Calculated properties

ordered Sc0.5Al0.5N (R-3m)
functional: PET-OMAD-S (machine-learned potential)
elastic stiffness constant C44: 129.4 GPa
polycrystalline Poisson's ratio ν (Hill average): 0.232
longitudinal acoustic velocity (polycrystalline average): 9.950 km/s
isotropic aggregate V_S: 5.881 km/s
Debye characteristic temperature from elastic data: 908.6 K

NbW2Mo (Pmmm), shear strain of +3.38% between the [100] and [001] directions
functional: PET-OMat-S (machine-learned potential)
strain energy per atom: 4.827 meV per atom
shear stress τ: 2.836 GPa